According to AM05, magnesium scandium iridium boride (Mg2Sc2Ir4B) (space group I4/mmm, #139) has a DOS within ~0.4 eV of E_F of 0.280 states/eV per atom.

According to DFT-PBEsol, Mn3FeP2 (space group Pmc21) has a DOS within ~0.4 eV of E_F of 0.849 states/eV per atom and a maximum site-projected spin moment of 2.288 μB.

At the r2SCAN-L level, scandium rhodium germanide (Sc4Rh7Ge6) (space group Im-3m, #229) shows a DOS within ~0.4 eV of E_F of 0.435 states/eV per atom.

At the DFT-r2SCAN level, nickel-site rhodium (Rh_Ni) in awaruite (Ni3Fe) (1 out of 24) shows a DOS within ~0.4 eV of E_F of 0.594 states/eV per atom, a spin polarisation of the electronic states near the Fermi level of -57.85 % and a maximum site-projected spin moment of 3.158 μB.

According to DFT-PBEsol, silicon-site rhenium (Re_Si) in nickel disilicide (space group Fm-3m, #225) (1 out of 32) has a DOS within ~0.4 eV of E_F of 0.334 states/eV per atom.

At the optB88-vdW level, the Ba-Mg-Pd compound BaMg4Pd (space group Pmma, #51) shows a DOS within ~0.4 eV of E_F of 0.601 states/eV per atom.

According to rVV10, a neutral selenium-site vacancy (v_Se) (site 4 of 4) in tungsten molybdenum vanadium selenide (W2MoVSe8) (space group Pmm2, #25) (supercell of 24 atoms) has a DOS within ~0.4 eV of E_F of 0.305 states/eV per atom, a spin polarisation of the electronic states near the Fermi level of 9.75 %, a net magnetic moment of the simulation cell (spin only) of 1.645 μB and a maximum site-projected spin moment of 0.660 μB.

At the optB88-vdW level, a neutral gold-site vacancy (V_Au) (next to 7 Au, 1 Ba and 6 Pd) in Ba-Pd-Au compound BaPd5Au7 (space group C2, #5) (supercell of 26 atoms) shows a DOS within ~0.4 eV of E_F of 0.538 states/eV per atom.

At the DFT-r2SCAN level, titanium-site lutetium (Lu_Ti) in CsCl-type TiCo (1 out of 16) shows a DOS within ~0.4 eV of E_F of 0.595 states/eV per atom, a spin polarisation of the electronic states near the Fermi level of 60.45 % and a maximum site-projected spin moment of 1.414 μB.

At the WC level, copper-site zinc (Zn_Cu) in rhodium copper selenide (RhCuSe4) (space group P2/m, #10) (1 out of 4) shows a DOS within ~0.4 eV of E_F of 0.330 states/eV per atom.

According to DFT-HSE06, a neutral Pt-on-Au antisite in Ca2PtAuN (space group P4/mmm) (30-atom cell) has a DOS within ~0.4 eV of E_F of 0.344 states/eV per atom.

According to DFT-PBEsol, cobalt-site iridium (Ir_Co) (next to 4 Sc and 4 Zr) in Sc-Zr-Co compound Sc2ZrCo3 (space group P-3m1, #164) (1 out of 18) (remark: doubtful) has a DOS within ~0.4 eV of E_F of 0.596 states/eV per atom, a net magnetic moment of the simulation cell (spin only) of 7.132 μB and a maximum site-projected spin moment of 0.658 μB.

According to r2SCAN-L, a neutral Al-on-Pt antisite (next to 8 Al and 2 Ir) in IrPt2CuAl8 (space group C222) (36-atom cell) has a DOS within ~0.4 eV of E_F of 0.405 states/eV per atom.

At the DFT-PBEsol level, Pb substituting for Ga (12-fold site) in ZrMnGa5 (space group P4/mmm) (1 in 20) shows a DOS within ~0.4 eV of E_F of 0.560 states/eV per atom, a spin polarisation of the electronic states near the Fermi level of -23.09 % and a maximum site-projected spin moment of 0.824 μB.

At the DFT-PBEsol level, silicon-site germanium (Ge_Si) in hafnium tantalum tungsten silicide (HfTa2WSi2) (space group Fmm2, #42) (1 out of 12) shows a DOS within ~0.4 eV of E_F of 0.608 states/eV per atom.

At the DFT-r2SCAN level, lithium osmium chloride (Li2OsCl6) (space group R-3, #148) (remark: doubtful: the run may have ended in a false, metastable or unconverged electronic or spin state) shows a DOS within ~0.4 eV of E_F of 0.344 states/eV per atom.

At the BEEF-vdW level, iron(II,III) oxide (space group Amm2, #38) shows a DOS within ~0.4 eV of E_F of 0.534 states/eV per atom and a maximum site-projected spin moment of 3.647 μB. In the lab, Fe3O4 (Fd-3m) shows an ordered moment of 4 μB (powder, for Fe, 298 K, A (tetrahedral) site, room temperature uncertain).

According to HSEsol, Au substituting for Cu (site 3 of 3) in Ca2Cu4AlGe3 (space group C222) (1 in 12) has a DOS within ~0.4 eV of E_F of 0.318 states/eV per atom.

According to DFT-r2SCAN, molybdenum-site rhenium (Re_Mo) (site 4 of 4) in W-Mo compound W3Mo8 (space group C2/m, #12) (1 out of 24) has a DOS within ~0.4 eV of E_F of 0.567 states/eV per atom.

At the DFT (LDA) level, the Li-Pt-Sn compound LiPtSn (space group F-43m, #216) shows a DOS within ~0.4 eV of E_F of 0.463 states/eV per atom.

At the HISS level, the Ba-La-Co compound BaLa2Co (space group P-3m1, #164) shows a DOS within ~0.4 eV of E_F of 0.861 states/eV per atom.

At the optB88-vdW level, a neutral tin-site vacancy (V_Sn) in Y-Nb-Sn compound YNbSn (space group P4/nmm, #129) (supercell of 24 atoms) shows a DOS within ~0.4 eV of E_F of 0.961 states/eV per atom.

At the DFT-r2SCAN level, chromium-site niobium (Nb_Cr) in Cr-Ir compound Cr3Ir (space group Pm-3n, #223) (1 out of 24) shows a DOS within ~0.4 eV of E_F of 1.301 states/eV per atom.

According to DFT-PBEsol, a neutral rhodium-on-palladium antisite defect (Rh_Pd) in Ru-Rh-Pd compound RuRh5Pd2 (space group I4/mmm, #139) (supercell of 32 atoms) has a DOS within ~0.4 eV of E_F of 1.277 states/eV per atom.